At the r2SCAN level, monoclinic Na3TaO4 (No. 15) shows a total magnetic moment per atom of 0.0 μB/atom. At the PBE level, the (001) surface of KLiIr4Si4 (P4/mmm) (another cut) shows a γ_surf of 0.5 J m-2. According to r2SCAN+rVV10, tetragonal Be2GeSe4 (No. 82) has a calculated density of 4.74 g/cm3 and an energy of cohesion of 3.87 eV per atom. According to r2SCAN, hexagonal CuTa2PS2 (No. 186) has a calculated density of 8.97 g/cm3, an energy above the convex hull of competing phases of 39 meV atom⁻¹, an energy of cohesion of 5.79 eV per atom and a density of states at the Fermi energy of 0.12 per eV per atom. At the r2SCAN level, tetragonal Pa2NiGa4Bi2 (No. 139) shows a total magnetic moment per atom of 0.0 μB/atom. At the VASP (PBEsol, Makov-Payne) level, vacancy on a fourfold site next to Sn and Sc in Y2O3 at a relative chemical potential Δμ(O) of −3 eV shows an energy depth of the first captured electron of 2.60 eV and an optical trap energy of the first electron of 3.88 eV. According to RPBE, the tetragonal NdNiRuP2 (001) surface (No. 129) has a DFT-RPBE adsorption energy E_ads of C of 2.39 eV, a DFT-RPBE adsorption energy E_ads of O of -1.45 eV and a ΔE_C* − ΔE_O* (RPBE) of 3.83 eV. According to r2SCAN+D4, the trigonal CdI (01-12) surface (No. 164) has a γ_surf of 0.2 J m-2. At the r2SCAN+rVV10 level, KCu4Te3 (P4/mmm) shows a calculated density of 6.21 g/cm3, an energy of cohesion of 3.42 eV per atom and a density of states at the Fermi energy of 0.284 per eV per atom. At the r2SCAN level, monoclinic RhOF (No. 14) shows a formation enthalpy of -1.3 eV per atom. At the HSE06 level, monoclinic BaPb(OH)4 (No. 3) shows a theoretical lowest direct bandgap of 4.32 eV. According to PBE, the (221) surface of CeOs3 (Pm-3m) has an E_vac − E_F of 3.9 eV. At the r2SCAN level, Mg2PtF2 (P-3m1) shows a total magnetic moment per atom of 0.0 μB/atom. According to r2SCAN, tetragonal Sr3Sc2O6 (No. 139) has a formation enthalpy of -3.4 eV per atom. At the r2SCAN level, Bi2UO6 (P-3m1) shows a calculated density of 9.99 g/cm3, an energy above the convex hull of competing phases of 22 meV atom⁻¹ and an energy of cohesion of 5.21 eV per atom. At the PBEsol level, cubic ErNbRu2 (No. 225) shows a volume of 17 Å3/atom. At the PBE level, orthorhombic BaTh2IrPt2 (No. 63) shows a formation enthalpy of -0.9 eV per atom. According to r2SCAN+rVV10, the trigonal HfCu2As2 (0001) surface (No. 164) has an E_vac − E_F of 4.9 eV. According to G0W0@r2SCAN, Tl5GaS4 (P-1) has a theoretical G₀W₀ quasiparticle band gap of 1.84 eV. According to r2SCAN, cubic LuYPt2 (No. 225) (non-spin-polarized) has a volume of 20 Å3/atom. According to PET-MAD, on a structure that it relaxed and DFT didn't, the orthorhombic Pt2InSb (001) surface (No. 59) has an E_ads(C) (MLIP relaxation and energy) of 3.78 eV, an E_ads(CH3) from MLIP relaxation of 0.54 eV and an adsorption energy difference E_ads(C) − E_ads(CH3) from MLIP relaxations of 3.24 eV. At the r2SCAN level, chalcopyrite-type LiPN2 shows a calculated density of 2.95 g/cm3 and an energy of cohesion of 4.60 eV per atom. At the PBE level, tetragonal Cs2Cu6Au9 (No. 123) shows a total magnetic moment per atom of 0.0 μB/atom. According to r2SCAN, tetragonal Ca2GeSiN4 (No. 82) has a total magnetic moment per atom of 0.0 μB/atom.